{"compound": "oxidation of the In–As bond in the InAs cluster model In(OH)2(H2O)-AsH2 by Cl2 in aqueous solution", "system": "explicit solvation by 3 extra waters, 1 molar etchant, oxidation in more than one elementary step", "method": "PBE0-D3(BJ)/SMD//B3LYP-D4", "remark": "this method missed its lab check; the change with temperature is unreliable; the metal has fewer neighbors than in many solids, so may react far more easily than its film; the metal may hold too few waters; ωB97M-V's barriers on metals are below measured ones", "log10 of the Eyring rate constant per bond (s⁻¹) at 80 °C and 1 M etchant": 9.5}
{"compound": "hydrolytic Si–O scission aided by HF(aq) in the Si(CH3)3-OSiH3 cluster representing a low-k SiCOH dielectric", "system": "3 additional explicit water molecules, 1 M etchant, direct pathway without adduct formation", "method": "PBE0-D3(BJ)/SMD//B3LYP-D4", "remark": "this method missed its lab check; the change with temperature is unreliable", "log10 of the Eyring rate constant per bond (s⁻¹) at 80 °C and 1 M etchant": -5.2}